Calculated properties

We ran B3LYP-D4/C-PCM on the second transition state in the aqueous cleavage of the Si-O bond of Si(OH)3-OSi(NH2)3 (a cluster model of silicon oxynitride) by HF (3 further explicit waters, etchant at 1 mol/L, associative path; at this point: Si-O breaks) and found that its distance between the central Si and the leaving O is 2.386 Å and its magnitude of the imaginary vibrational frequency is 87 cm^-1.
When the etch step (*Ge)(*GeH)2Ge• + CH3F(g) → (*Ge)(*GeH)2GeF + CH3(g) (the dangling bond taking F from CH3F) on hydrogen-terminated germanium (110) with one Ge-H bond per top-layer atom (supercell cross-section 1.36 nm²) is calculated with r²SCAN+rVV10 (remark: its k-points omit Γ, so the gap may be too wide), the computed HOMO–LUMO gap of the thin slab before the step, including surface states is 0.81 eV, the computed thin-slab bandgap (transition state, surface states included) is 0.88 eV and the computed Eg (thin slab with surface states, after the step, any gaseous product desorbed) is 2.13 eV.
We ran DD-RSH-CAM on Ca_Mo in rhombohedral molybdenum disulfide and found that its E(0/-) - E_VBM is 0.07 eV, its E_CBM - E(0/-) is 1.26 eV, its E(-/2-) - E_VBM is 0.66 eV and its E_CBM - E(-/2-) is 0.66 eV.
When the reaction Mo(PhMe)2* → Mo(PhMe)* + PhMe* on Mo(110) precovered with 1.1 PhMe per nm² (cell cross-section 1.75 nm^2) is calculated with harmonic transition-state theory on r²SCAN+rVV10//rev-vdW-DF2 (remark: the same calculation in rev-vdW-DF2 missed its lab check on clean surfaces' barriers; the barrier may be far too high, as the path may not begin at the reactant's lowest pose; the path may rise further; only an estimate, as no saddle converged; may be too fast, as any rise to the separated fragments isn't counted), the log10 k_fwd (s⁻¹) at 200 °C is 0.8, the log10 k_fwd (s⁻¹) at 300 °C is 2.9 and the log10 k_fwd (s⁻¹) at 400 °C is 4.4.
When gaseous HfCl4(NMe3) (name: tetrachloro(trimethylamine)hafnium) is calculated with G0W0@ωB97X-D3(BJ)//ωB97X-D3(BJ) (remark: not checked against measurements), the ionization energy of occupied level 7, counted from the highest, degenerate levels grouped is 12.8 eV, the ionization energy of occupied level 8, counted from the highest, degenerate levels grouped is 13.7 eV, the ionization energy of occupied level 9, counted from the highest, degenerate levels grouped is 14.0 eV, the ionization energy of occupied level 10, counted from the highest, degenerate levels grouped is 14.4 eV, the ionization energy of occupied level 11, counted from the highest, degenerate levels grouped is 15.2 eV and the ionization energy of occupied level 12, counted from the highest, degenerate levels grouped is 17.1 eV.
When the reaction N-SiH2(NHtBu)* + H → N-SiH(NHtBu)* + H2 (hydrogen abstraction by a radical; following N-H* + SiH2(NHtBu)2 → N-SiH2(NHtBu)* + tBuNH2; the grafted Si is bonded to one NH of the surface) on β-Si3N4(0001) (NH2: 6.0/nm², NH: 6.0/nm²) (slab area 1.50 nm² per cell) is calculated with RPBE//r²SCAN+rVV10 (remark: not checked against measurements), the intrinsic activation energy (adsorbed state to transition state) is -0.01 eV, the transition state energy ETS referenced to the non-interacting reactants is 0.10 eV, the backward activation energy from the adsorbed product complex is 0.82 eV and the overall ΔE‡ including the desorption step (greatest rise from any state to any that follows it) is 0.11 eV.
When a surface Ti atom (bonded to H and 8 Si, and to C and Al of the adsorbate; level with the adsorbate-free surface's top heavy atom) beside reacted AlHMe2 (split into C2H6Al (on Si and Ti) and H (on Si and Ti)) on bare C54-TiSi2(001) (coverage 0.64 per nm²) is calculated with PBEsol ΔSCF on r²SCAN+rVV10 geometries (remark: its lab check passed, but had no case like this; the thin slab distorts; the surface is metastable, as it has a lower form; other products may be lower), the Ti 2p3/2 CLS relative to the substrate component is 0.56 eV.
When the band of the bend of OH bonded to Si (2 modes per cell) at the reacting site before the step O-HfI3* + NH3 → O-HfI2(NH2)* + HI (earlier: HfI4 binds at O-H and loses I as HI) on α-cristobalite SiO2(101) surface with 4.9 single silanol groups per nm² (supercell cross-section 1.6 nm²) is calculated with PBEsol (remark: such values missed their lab check in r2SCAN+rVV10), the intensity-weighted ⟨ν̃_harm⟩ is 878 cm^-1.
When the Sc_Zr–Nb_Zr pair in monoclinic zirconia (P21/c, No. 14) (charge -1, spin 1/2, about C1 symmetry, nucleus: Nb with 7 O at 1.96 to 2.31 Å, part of the defect and with the most spin) is calculated with r²SCAN on HSE06 geometries (remark: transition-metal guests' couplings missed their lab check; the orbital term is left out, and may be large; in a test radical the isotropic part was over 25% off the all-electron value), the dipolar ⁹³Nb hyperfine coupling T (A∥ = A_iso + 2T) is 98.4 MHz.
We ran r²SCAN ΔSCF on HSE06 geometries on a Hf atom (bonded to 6 O at 2.04 to 2.17 Å; 2.2 Å from the defect's centre; 6.2 Å into the monoclinic HfO2 from the other interface) at an O vacancy (charge +1; spin moment 1 μB; 5.9 Å into the monoclinic HfO2 from the interface) in a stack of monoclinic HfO2(001) on amorphous SiO2 (remark: atoms' shifts narrowly missed their lab check; one small model of the interface; the mean of any spin-split line; includes a move of the unpaired electrons, which photoemission may not show; the frozen core made Hf's shifts 21% too large in test molecules) and found that its Hf 4f core-electron binding energy (CEBE) minus its mean inside the monoclinic HfO2 without the defect is 0.03 eV.
When cleavage along the (100) plane of aluminum phosphide (F-43m, No. 216) (cleaved between atomic layers 1.37 Å apart, one surface Al-terminated and the other P-terminated) is calculated with PBEsol on rescaled r²SCAN geometries (remark: not checked against measurements; may be of another magnetic state; may depend on the slab's thickness), the relaxed cleavage energy (sum over both faces, 1×1 cell) is 5.06 J m⁻² and the rigid decohesion energy (sum over both surfaces, no relaxation) is 5.08 J m⁻².
When AlH2Cl on the Al/Cu-terminated (101) facet of the θ phase of CuAl2 is calculated with detailed balance with unit sticking on rev-vdW-DF2 (remark: this method missed its lab check on binding energies), the log10(k_des/s⁻¹) at 200 °C is 1.4, the log10(k_des/s⁻¹) at 300 °C is 4.1 and the log10(k_des/s⁻¹) at 400 °C is 5.9.
When the Hf_Al–F_O pair in theta-alumina (charge -1, spin 1/2, on the O site with 3 Al at a mean 1.83 Å and the Al site with 6 O at a mean 1.93 Å, about C1 symmetry, nucleus: Hf with 5 O at 2.07 to 2.38 Å and 1 F at 2.20 Å, part of the defect and with the most spin) is calculated with PBEsol on HSE06 geometries (remark: hardly checked against measurements for such a metal; the orbital term is left out, and may be large; the isotropic part lacks core polarization), the ¹⁷⁷Hf Fermi contact hyperfine interaction is 26.3 MHz and the dipolar ¹⁷⁷Hf hyperfine coupling constant T (A∥ = a_iso + 2T) is -14.9 MHz.
When the recoil ejection of O from the surface of rearranged form of fluorinated wurtzite ZnO(10-10), with F (1.34 nm² cell at 0 K, O with 3 O-Zn bonds to the surface lying 1.73 Å below the highest atom, kick at 50° from the outward normal and a random open azimuth) is calculated with r²SCAN (remark: not checked against measurements), the vertical dissociation energy for removing a neutral oxygen atom at fixed geometry is 6.69 eV.
When a Zn atom (with a share of the trapped electrons; neighbours O at 1.94 and 1.98 Å; nearest metal Zn at 2.58 Å; 2.56 Å from the defect) at an O vacancy holding one H (charge -1; as H on metal; the missing O was bonded to 1 Ga and 3 Zn; nearest metals Ga at 1.8 Å, Zn at 2.6 Å, Zn at 2.6 Å, Zn at 2.7 Å and Ga at 2.8 Å) in a-Ga-Zn-O (cation ratio Ga:Zn = 1:1) is calculated with HSE06 ΔSCF on r²SCAN geometries (remark: not checked against measurements; a learned potential made the glass; metals trap two of the electrons; includes a lasting rearrangement of the glass; without the cell's charged background, about 0.2 eV higher per unit of positive charge), the Zn 2p core-level binding energy shift relative to the Zn average in the defect-free film is 0.59 eV.
When the gas-phase insertion SiH(N(CH3)2)3 + SiCl2 → CH3N(CH3)Si(N(CH3)2)(SiHCl2)N(CH3)CH3 is calculated with PW6B95-D3(BJ)//ωB97X-D3(BJ), the reaction enthalpy ΔHr (298 K) is -146.3 kJ mol⁻¹.
When the H_i–Te_P pair in 3C-gallium phosphide (energetically preferred configuration in each charge state) is calculated with r²SCAN (remark: not checked against measurements), the V_rel (q = 0) is 18.3 Å3, the dE_f/dε for biaxial strain in the (001) plane, tension positive, q = 0 is -115 meV/% and the ∂E_form/∂ε for [110] uniaxial loading with free lateral relaxation, tensile strain positive, charge 0 is -56 meV/%.
When Bi_Ga in ZB gallium arsenide (q = 0) is calculated with r²SCAN, the average partial charge from Bader analysis of 4 arsenic atoms 2.8 Å away from the defect center is -0.69 e, the average partial charge from Bader analysis of 11 gallium atoms 4.1 Å away from the defect center is 0.67 e and the average partial charge from Bader analysis of 4 arsenic atoms 4.7 Å away from the defect center is -0.67 e.
We ran PBEsol on HSE06 geometries on La on Zr's site in ZrSiO4 (I41/amd) (charge +1, spin 1, about C1 symmetry, nucleus: O with 1 Si at 1.65 Å and 1 Zr at 2.11 Å, with the most spin) (remark: the defect's images may have set the spin's place) and found that its isotropic hyperfine interaction with the oxygen-17 nucleus is -16.0 MHz, its anisotropic ¹⁷O hyperfine coupling constant b (A∥ = a + 2b) is -33.2 MHz, its oxygen-17 quadrupole coupling constant (QCC) is -6.04 MHz and its net unpaired spin inside the atomic Voronoi polyhedron is 0.424 electrons.
We ran LAK on r²SCAN geometries on tetragonal SnO2 (P42/mnm) doped with 5.7×10²⁰ cm⁻³ I (1.04% of the O sites) (neutral dopant array, unrelaxed cell (undoped r2SCAN lattice), site symmetry m, SOC off) (remark: not checked against measurements; another form is close in energy, and other methods may prefer it) and found that its M_rms·V_cell for dopant scattering of electrons (q = 0.57 Å⁻¹, states 1.07 eV from Ec) is 83 eV Å³.
We ran r²SCAN on an O atom (bonded to 1 In and 3 Zn at 1.95 to 2.13 Å) in amorphous In-Ga-Zn oxide (In:Ga:Zn = 1:1:4) (defect-free, quenched sample 6) (remark: such values missed their lab check; a learned potential made the glass) and found that its nuclear quadrupole coupling constant C_Q of ¹⁷O is -3.46 MHz and its EFG asymmetry parameter η is 0.41.
We ran r²SCAN+rVV10 on an N atom (bonded to H, N and C) of intact adsorbed benzotriazole on bare (-111) surface of monoclinic HfO2 (surface concentration Γ = 0.76 nm⁻²) (remark: at best metastable, as a reacted form is lower) and found that its N–H bond length is 1.01 Å, its internuclear distance of the nitrogen-nitrogen bond is 1.32 Å, its N–C bond length is 1.36 Å and its height z (z = 0 at the top heavy atom of the adsorbate-free surface) is 1.8 Å.
When silicon nitride Si-N scission by HF2⁻ with NH4⁺ (aqueous, cluster model Si(OH)F2-NHSiH3) (associative mechanism, not the lowest pathway located, 3 additional explicit waters, preformed etchant complex at 1 mol/L) is calculated with ωB97M-V/SMD//B3LYP-D4 (remark: this method missed its lab check; ωB97M-V's Si-N barriers are far below those from measured etch rates), the ΔG‡ at 25 °C (maximum rise in G from the reactants or any prior minimum) is 26.8 kJ mol⁻¹.
When HI adsorbed on F-precovered Ir(111) with 13.6 F atoms per nm² (cell cross-section 1.03 nm^2) is calculated with rev-vdW-DF2 (remark: an adsorbed state may be short-lived), the minimum bond length from adsorbed-species iodine to surface iridium is 2.67 Å and the d_I–H of the adsorbed species is 1.65 Å.